DFT results

compound & space group & case & theory & remark & result \\
\hline
polar Pca2₁ phase of HfO$_{2}$ with 3.12 cat.% Ba and compensating vacancies on 1.56% of O sites & - & Hf$_{31}$BaO$_{63}$ SQS (one configuration), (001) film strained biaxially by +1%, collective polarization reversal with role reversal of polar and spacer layers & DFT (r2SCAN) & the same calculation in r2SCAN+rVV10 missed its lab check; real films switch at far lower fields & intrinsic coercive field from the path's steepest slope (forward) 17.9 MV/cm; intrinsic coercive field from the path's steepest slope (backward) 10.8 MV/cm \\
elementary step C$_{2}$H$_{6}$* → 2CH$_{3}$* on the Ru(10-15) surface & - & - & r²SCAN+rVV10//rev-vdW-DF2 & not checked against measurements & reaction energy (each species adsorbed separately) -0.66 eV \\
gaseous SnMe3(NHMe) & - & name: trimethyl(methylamido)tin & ωB97M-V//ωB97X-D3(BJ) & the ion is at best metastable & share of the extra electron's orbital in the relaxed anion that lies outside the free atoms' occupied shells 9 %; root-mean-square radius of the extra electron's orbital in the relaxed anion 2.4 Å \\
amorphous In-Ga-Zn oxide (In:Ga:Zn = 2:1:2) & - & O atom (neighbours Zn at 1.93 Å (which has 4 O), In at 2.07 Å (4 O), Zn at 2.14 Å (5 O), In at 2.55 Å (5 O)), defect-free, quenched sample 1, rearranged to a lower form, 1 eV broadening, energy scale calibrated to ZnO's measured peak & r²SCAN with half a core hole & not checked against measurements; a learned potential made the glass & peak cross-section of the O K-edge absorption (1st of 4 peaks) 1.01 Mb; peak cross-section of the O K-edge absorption (2nd of 4 peaks) 0.90 Mb; peak cross-section of the O K-edge absorption (3rd of 4 peaks) 1.04 Mb; peak cross-section of the O K-edge absorption (4th of 4 peaks) 0.42 Mb \\
Be + Ca system (two neutral atoms in free space) & - & unrestricted formalism, lowest electronic state obtained & scalar-relativistic r²SCAN & - & expectation value of S² (0.7 Å apart) 2.01; expectation value of S² (0.8 Å apart) 2.01; expectation value of S² (0.9 Å apart) 2.02; expectation value of S² (1 Å apart) 2.03; expectation value of S² (1.1 Å apart) 2.04; expectation value of S² (1.2 Å apart) 2.07 \\
copper dialuminide & No. 140 & F bound to the Cu vacancy, fluorine with 2 Al in its first coordination shell & r²SCAN+rVV10 on rescaled r²SCAN geometries & not checked against measurements; a site further from the vacancy may bind it more & binding energy of interstitial F to the vacancy (positive if they attract, without zero-point energy) -0.08 eV; binding energy of interstitial F to the vacancy (positive if they attract, with zero-point energy from r2SCAN) -0.07 eV \\
titanium nitride & No. 225 & pure shear stress on the (001) plane in the [100] direction & DFT (r2SCAN) & - & shortest Ti-N distance (among the unstrained crystal's neighbours, at the highest stress) 2.07 Å; longest Ti-N distance (among the unstrained crystal's neighbours, at the highest stress) 2.31 Å \\
Rh ad-cluster of 4 atoms on Ti(0001) & - & most favorable adsorption geometry found, cluster unreacted with the surface & r²SCAN+rVV10 & this method missed its lab check; the slab's magnetism may be an artefact & binding energy per atom against isolated adatoms (positive if bound) 0.25 eV; energy to detach one atom as an isolated adatom 0.35 eV; energy per atom relative to the bulk metal -0.77 eV; binding energy per atom against free atoms (positive if bound) 6.55 eV; energy to split into adsorbed clusters of 2 and 2 atoms 0.28 eV \\